[r²SCAN+rVV10] Lu-substituted wurtzite AlN (33.3% cation-site substitution), (0001) film, ε_xx = ε_yy = +3%, single SQS cell (Al32Lu16N48): effective coordination of Al atoms = 3.9, average first-shell bond length of Al = 1.938 Å, effective coordination of Lu atoms = 4.2, average first-shell bond length of Lu = 2.201 Å, effective coordination of N atoms = 3.6, average first-shell bond length of N = 1.987 Å
[r²SCAN+rVV10] yttrium-doped zinc blende AlN, 25 at.% on the cation sublattice, no applied stress, one SQS realization with cell contents Al36Y12N48: effective coordination of Al atoms = 4.0, average first-shell bond length of Al = 1.917 Å, effective coordination of Y atoms = 4.0, average first-shell bond length of Y = 2.212 Å, effective coordination of N atoms = 3.5, average first-shell bond length of N = 1.945 Å
[r²SCAN+rVV10] In-substituted wurtzite Al0.83Sc0.17N (12.5% cation-site substitution), no applied stress, one SQS realization with cell contents Al34Sc8In6N48: effective coordination of Al atoms = 4.0, average first-shell bond length of Al = 1.905 Å, effective coordination of In atoms = 4.0, average first-shell bond length of In = 2.121 Å, effective coordination of Sc atoms = 4.0, average first-shell bond length of Sc = 2.074 Å
[r²SCAN+rVV10] (Al, Ta) co-doped monoclinic HfO2 (P21/c) with 3.12% Al and 3.12% Ta on the cation sites, no applied stress, one SQS realization with cell contents Hf30AlTaO64: effective coordination of Al atoms = 5.6, average first-shell bond length of Al = 1.963 Å, effective coordination of Hf atoms = 6.7, average first-shell bond length of Hf = 2.123 Å, effective coordination of Ta atoms = 6.5, average first-shell bond length of Ta = 2.038 Å
[r²SCAN+rVV10] Al0.75Sc0.25N in the NaCl (B1) structure with 6.25% silicon on the metal sites and compensating metal vacancies on 2.08% of them, no applied stress, one SQS realization with cell contents Al32Sc12Si3N48: effective coordination of Al atoms = 5.8, average first-shell bond length of Al = 2.049 Å, effective coordination of Sc atoms = 5.9, average first-shell bond length of Sc = 2.151 Å, effective coordination of Si atoms = 5.5, average first-shell bond length of Si = 1.934 Å
[r²SCAN+rVV10] yttrium-doped zinc blende Al0.67Sc0.33N, 4.17 at.% on the cation sublattice, no applied stress, one SQS realization with cell contents Al30Sc16Y2N48: effective coordination of Al atoms = 4.0, average first-shell bond length of Al = 1.915 Å, effective coordination of Sc atoms = 4.0, average first-shell bond length of Sc = 2.077 Å, effective coordination of Y atoms = 4.0, average first-shell bond length of Y = 2.197 Å
[r²SCAN+rVV10] tetragonal ZrO2 in P42/nmc with Al at 6.25% and Ce at 3.12% of the cation sites and O vacancies at 1.56% of the O sites for charge neutrality, no applied stress, one SQS realization with cell contents Zr29Al2CeO63: effective coordination of Al atoms = 4.0, average first-shell bond length of Al = 1.796 Å, effective coordination of Zr atoms = 6.5, average first-shell bond length of Zr = 2.144 Å, effective coordination of Ce atoms = 7.2, average first-shell bond length of Ce = 2.297 Å
[r²SCAN+rVV10] yttrium-doped zinc blende AlN, 33.3 at.% on the cation sublattice, no applied stress, one SQS realization with cell contents Al32Y16N48: effective coordination of Al atoms = 4.0, average first-shell bond length of Al = 1.922 Å, effective coordination of Y atoms = 4.0, average first-shell bond length of Y = 2.227 Å, effective coordination of N atoms = 3.4, average first-shell bond length of N = 1.967 Å
[r²SCAN+rVV10] polar orthorhombic (Pca21) Hf0.5Zr0.5O2 with Al on 6.25% of the cation sites, Y on 6.25% of the cation sites and compensating vacancies on 3.12% of the O sites, stress-free, one quasi-random Hf14Zr14Al2Y2O62 cell: effective coordination of Al atoms = 5.1, average first-shell bond length of Al = 1.913 Å, effective coordination of Hf atoms = 6.5, average first-shell bond length of Hf = 2.123 Å, effective coordination of Zr atoms = 6.4, average first-shell bond length of Zr = 2.132 Å
[r²SCAN+rVV10] layered hexagonal AlN (layers constrained to be planar) co-doped with 4.17% Ti on the cation sublattice and 4.17% C on the anion sublattice, no applied stress, one SQS realization with cell contents Al46Ti2C2N46: effective coordination of Al atoms = 4.7, average first-shell bond length of Al = 1.950 Å, effective coordination of Ti atoms = 4.8, average first-shell bond length of Ti = 1.998 Å, effective coordination of N atoms = 4.7, average first-shell bond length of N = 1.951 Å
[r²SCAN+rVV10] layered hexagonal Al0.67Sc0.33N doped with 16.7 cat% Ga, held flat, no applied stress, one SQS realization with cell contents Al24Sc16Ga8N48: effective coordination of Al atoms = 4.4, average first-shell bond length of Al = 1.973 Å, effective coordination of Sc atoms = 4.8, average first-shell bond length of Sc = 2.113 Å, effective coordination of Ga atoms = 4.5, average first-shell bond length of Ga = 2.016 Å
[r²SCAN+rVV10] rock salt Al0.67Sc0.33N with Be on 6.25% of the cation sites and compensating vacancies on 2.08% of the N sites, stress-free, one quasi-random Al29Sc16Be3N47 cell: effective coordination of Al atoms = 5.7, average first-shell bond length of Al = 2.058 Å, effective coordination of Sc atoms = 5.8, average first-shell bond length of Sc = 2.159 Å, effective coordination of Be atoms = 3.0, average first-shell bond length of Be = 1.761 Å
[r²SCAN+rVV10] layered hexagonal AlN doped with 4.17 cat% Sc, held flat, no applied stress, one SQS realization with cell contents Al46Sc2N48: effective coordination of Al atoms = 4.7, average first-shell bond length of Al = 1.949 Å, effective coordination of Sc atoms = 4.9, average first-shell bond length of Sc = 2.078 Å, effective coordination of N atoms = 4.7, average first-shell bond length of N = 1.953 Å
[r²SCAN+rVV10] wurtzite AlN with Ca on 16.7% of the cation sites and Zr on 16.7% of the cation sites, stress-free, one quasi-random Al32Ca8Zr8N48 cell: effective coordination of Al atoms = 3.9, average first-shell bond length of Al = 1.911 Å, effective coordination of Ca atoms = 4.0, average first-shell bond length of Ca = 2.281 Å, effective coordination of Zr atoms = 4.0, average first-shell bond length of Zr = 2.067 Å
[r²SCAN+rVV10] monoclinic (P21/c) Hf0.5Zr0.5O2 with Al on 12.5% of the cation sites and compensating vacancies on 3.12% of the O sites, stress-free, one quasi-random Hf14Zr14Al4O62 cell: effective coordination of Al atoms = 5.3, average first-shell bond length of Al = 1.914 Å, effective coordination of Hf atoms = 6.5, average first-shell bond length of Hf = 2.111 Å, effective coordination of Zr atoms = 6.5, average first-shell bond length of Zr = 2.129 Å
[r²SCAN+rVV10] layered hexagonal AlN doped with 16.7 cat% Ga, held flat, no applied stress, one SQS realization with cell contents Al40Ga8N48: effective coordination of Al atoms = 4.6, average first-shell bond length of Al = 1.944 Å, effective coordination of Ga atoms = 4.5, average first-shell bond length of Ga = 1.983 Å, effective coordination of N atoms = 4.6, average first-shell bond length of N = 1.950 Å
[r²SCAN+rVV10] Al:HfO2, tetragonal P42/nmc, 6.25% cation-site substitution with 1.56% compensating and 1.56% additional uncompensated O-site vacancies, no applied stress, one SQS realization with cell contents Hf30Al2O62 (remark: the tetragonal cell is distorted, and is tetragonal only on average): effective coordination of Al atoms = 4.0, average first-shell bond length of Al = 1.795 Å, effective coordination of Hf atoms = 6.5, average first-shell bond length of Hf = 2.129 Å, effective coordination of O atoms = 3.2, average first-shell bond length of O = 2.101 Å
[r²SCAN+rVV10] La-substituted wurtzite AlN (16.7% cation-site substitution), (0001) film, ε_xx = ε_yy = -2%, single SQS cell (Al40La8N48): effective coordination of Al atoms = 3.9, average first-shell bond length of Al = 1.898 Å, effective coordination of La atoms = 4.0, average first-shell bond length of La = 2.320 Å, effective coordination of N atoms = 3.5, average first-shell bond length of N = 1.907 Å
[r²SCAN+rVV10] layered hexagonal (held flat) AlN with Lu on 8.33% of the cation sites, clamped to the wurtzite phase's (0001) plane at +2% biaxial strain, one quasi-random Al44Lu4N48 cell: effective coordination of Al atoms = 3.9, average first-shell bond length of Al = 1.880 Å, effective coordination of Lu atoms = 4.7, average first-shell bond length of Lu = 2.123 Å, effective coordination of N atoms = 3.8, average first-shell bond length of N = 1.890 Å
[r²SCAN+rVV10] layered hexagonal (held flat) Al0.75Sc0.25N with Y on 8.33% of the cation sites, clamped to the wurtzite phase's (0001) plane at +2% biaxial strain, one quasi-random Al32Sc12Y4N48 cell: effective coordination of Al atoms = 3.9, average first-shell bond length of Al = 1.912 Å, effective coordination of Y atoms = 4.7, average first-shell bond length of Y = 2.187 Å, effective coordination of Sc atoms = 4.5, average first-shell bond length of Sc = 2.078 Å
[r²SCAN+rVV10] Pca2_1 ZrO2:(Al,Y) with 3.12% Al and 3.12% Y on the cation sublattice and 1.56% charge-compensating V_O on the O sublattice, no applied stress, one SQS realization with cell contents Zr30AlYO63: effective coordination of Al atoms = 4.9, average first-shell bond length of Al = 1.881 Å, effective coordination of Zr atoms = 6.6, average first-shell bond length of Zr = 2.140 Å, effective coordination of Y atoms = 6.9, average first-shell bond length of Y = 2.264 Å
[r²SCAN+rVV10] Be/Hf co-doped rocksalt AlN with 16.7% Be and 16.7% Hf on the cation sites, no applied stress, one SQS realization with cell contents Al32Be8Hf8N48: effective coordination of Al atoms = 5.8, average first-shell bond length of Al = 2.035 Å, effective coordination of Hf atoms = 5.8, average first-shell bond length of Hf = 2.140 Å, effective coordination of Be atoms = 3.1, average first-shell bond length of Be = 1.758 Å
[r²SCAN+rVV10] polar orthorhombic (Pca21) HfO2 with Al on 6.25% of the cation sites and compensating vacancies on 1.56% of the O sites, (001) film, ε_xx = ε_yy = +2%, single SQS cell (Hf30Al2O63): effective coordination of Al atoms = 4.8, average first-shell bond length of Al = 1.894 Å, effective coordination of Hf atoms = 6.4, average first-shell bond length of Hf = 2.130 Å, effective coordination of O atoms = 3.2, average first-shell bond length of O = 2.113 Å
[r²SCAN+rVV10] polar orthorhombic (Pca21) Hf0.5Zr0.5O2 with Al on 6.25% of the cation sites and compensating vacancies on 1.56% of the O sites, (001) film, ε_xx = ε_yy = -1%, single SQS cell (Hf15Zr15Al2O63): effective coordination of Al atoms = 5.1, average first-shell bond length of Al = 1.907 Å, effective coordination of Hf atoms = 6.7, average first-shell bond length of Hf = 2.121 Å, effective coordination of Zr atoms = 6.6, average first-shell bond length of Zr = 2.129 Å